{"compound": "ScNbSi", "space_group": "#62", "method": "r2SCAN", "D_calc [g/cm3]": 5.01, "E_hull (compound itself excluded from the hull) [meV atom⁻¹]": 56, "cohesive energy E_c [eV/atom]": 5.68, "DOS at the Fermi level [per eV per atom]": 0.72}
{"compound": "LiNbO3-type ZnSnO3", "space_group": "R3c", "method": "r2SCAN", "static dielectric constant κ": 15.8}
{"compound": "BaCa2RhO5", "space_group": "Immm", "method": "r2SCAN", "D_calc [g/cm3]": 5.37, "E_hull (compound itself excluded from the hull) [meV atom⁻¹]": 17, "cohesive energy E_c [eV/atom]": 5.32}
{"compound": "VO2(B)", "space_group": "C2/m", "method": "HSE06, harmonic", "maximum HSE06 phonon frequency at Γ (no NAC) [cm^-1]": 966, "minimum phonon frequency ω_min from the HSE06 hybrid functional (negative if imaginary, otherwise 0) [cm^-1]": -257, "minimum Γ-point optical mode frequency with the HSE06 hybrid functional (imaginary modes negative) [cm^-1]": -257, "lowest phonon frequency at cell-doubling wavevectors (HSE06, negative if imaginary) [cm^-1]": -254, "highest phonon wavenumber from the HSE06 hybrid functional [cm^-1]": 1069, "experimental value": "VO2 (low-temperature phase, P21/c): highest zone-centre phonon 710 cm⁻¹ (infrared-active, E perpendicular to a_m, infrared spectroscopy)"}
{"compound": "SrAlTaO5", "space_group": "#15", "method": "MPB, on r2SCAN with the gap of HSE06", "min. wavelength for anomalous dispersion (negative β_2) in a waveguide [nm]": 654}
{"compound": "Ti5C3As2", "space_group": "#166", "method": "r2SCAN", "average volume per atom [Å³/atom]": 12.6}
{"compound": "Ti2AlB2", "space_group": "#187", "method": "r2SCAN", "electrical resistivity of a square nanowire 8 nm wide at 300 K (r2SCAN) [μΩ-cm]": 21.5}
{"compound": "strontium thioaluminate (SrAl2S4)", "space_group": "#70", "system": "(011) face", "method": "r2SCAN", "γ_surf [J m⁻²]": 0.49}